{"formula": "WRh2Al", "sg": "P4/mmm", "xc": "RPA@r2SCAN", "formation energy per atom [eV per atom]": -0.6}
{"formula": "monoclinic RbK3Zn2Se4", "sg": "Cm, No. 8", "xc": "HSE", "average bond length from K to its 8 closest atoms [Å]": 3.451, "average bond length from Rb to its 8 closest atoms [Å]": 3.494}